Simulation summary

1. RuCoCu<sub>2</sub>Al<sub>6</sub> (P3m1), neutral H at an interstitial site, cell size N<sub>atoms</sub> = 30: HSE density of states within about 0.4 eV of the Fermi energy 0.245 states/eV per atom
2. Pt<sub>3</sub>RhAl<sub>4</sub> (Im-3m): SCAN (remark: doubtful: the cell and its end members may not have kept one structure) ΔE<sub>mix</sub> vs. Pm-3m RhAl and Pm-3m PtAl 11.73 meV per atom
3. SrBi<sub>2</sub>O<sub>6</sub> (P-31m), Cu at the Bi position, sublattice concentration 1/6: HSE calculated widest band gap in the vicinity of the Fermi level 2.197 eV, calculated occupied-unoccupied gap 2.197 eV; vs measured: undoped SrBi2O6 (P-31m): optical gap 2.0 eV (diffuse reflectance)
4. Mo3SiGe5 (C2): r²SCAN average nearest-neighbor distance around Si (CN = 10) 2.694 Å, average nearest-neighbor distance around Ge (CN = 10) 2.709 Å
5. Sc<sub>3</sub>In<sub>2</sub>Ga<sub>2</sub>N<sub>7</sub> (R3m), Si at the N position (site 3 of 7), 4.76% Si-doped: r²SCAN lattice parameter a 3.216 Å, unit cell dimension c 54.36 Å, average distance from the impurity site to the 6 nearest atoms 2.564 Å, volume change per atom 4.725 %
6. Ta<sub>4</sub>Nb<sub>2</sub>C<sub>3</sub> (P3m1), P at the C position (site 1 of 3), sublattice concentration 1/12: r²SCAN density of states within about 0.4 eV of the Fermi energy 0.333 states/eV per atom
7. SbTeCl (P3m1), 2D form, 2 layers thick: HSE06+D3(BJ) (remark: doubtful) IP 7.20 eV
8. TiNbMo2 (Fm-3m), (110) surface, 4.5 Å film: r²SCAN WF 4.52 eV
9. YNi<sub>2</sub>Al<sub>2</sub>(100) (I4/mmm), 7.9 Å thick layer: HSE (remark: doubtful) density of states within about 0.2 eV of the Fermi energy 0.475 states/eV per atom
10. Hf<sub>2</sub>ZnC(10-10) (P6<sub>3</sub>/mmc), 11.2 Å thick layer: PET-MAD-S 1.6 (machine-learned potential) surface energy 2.42 J/m^2
11. LaRh2B2N (I4/mmm), (100) surface, 9.7 Å film: r²SCAN+rVV10 WF 3.93 eV
12. GaAl<sub>4</sub>PAs<sub>4</sub> (Cm), Se at the As position (next to 3 Al and 1 Ga), sublattice concentration 1/20: mBJ calculated widest band gap in the vicinity of the Fermi level 2.146 eV, calculated occupied-unoccupied gap 0.000 eV